DFT results

## Cs2CoTiS4 in Fddd
r2SCAN+rVV10 results
field gradient Vzz (Cs): 3.63 ×10²¹ V/m²
field gradient's asymmetry (Cs): 0.83
quadrupole coupling size (Cs): 0.301 MHz
highest NQR line (Cs): 0.060 MHz
field gradient Vzz (Co): -6.44 ×10²¹ V/m²
field gradient's asymmetry (Co): 0.17

## NH4V3O7 in P-1
r2SCAN+U+rVV10 results
elastic constant (C44): 29.7 GPa
elastic constant (C55): 34.4 GPa
elastic constant (C66): 50.9 GPa
elastic constant (C14): -10.9 GPa
elastic constant (C15): -3.6 GPa
elastic constant (C16): -4.0 GPa

## RbAuZrS3 in P2_1/m
DFT-HSE06 results
calculated least direct gap: 0.58 eV
calculated band gap with spin-orbit coupling: 0.62 eV
calculated least direct gap with spin-orbit coupling: 0.65 eV

## PaP2S6 in P42/m
r2SCAN+rVV10 results
volume: 26 Å³/atom

## MgTaRhIr in F-43m
DFT-r2SCAN results
reflectance (450 nm): 41 %
reflectance (550 nm): 43 %
reflectance (633 nm): 49 %
reflectance (650 nm): 49 %

## BaCu2Zn5 in Immm
DFT-r2SCAN results
energy of formation: -0.1 eV/atom

## Li2VF5·H2O in P-1
r2SCAN+U results
net moment: 0.2 μB/atom

## ScMnCoP2 in I-4m2
DFT-r2SCAN results
wavelength (dip in reflectance): 670 nm
reflectance (dip in reflectance): 40 %

## HfRhPt6 in P4/mmm
DFT-r2SCAN results
wavelength (dip in reflectance): 660 nm
reflectance (dip in reflectance): 58 %

## Ca2Ti3O8 in C2/m
DFT-r2SCAN results
elastic constant (C46): -4.1 GPa

## La3ZrN4 in Cmmm
DFT-r2SCAN results
field gradient Vzz (Zr): -7.83 ×10²¹ V/m²
field gradient's asymmetry (Zr): 0.36
quadrupole coupling size (Zr): 33.3 MHz
highest NQR line (Zr): 9.76 MHz

## LaY2P3 in P-3m1
DFT-r2SCAN results
volume: 25 Å³/atom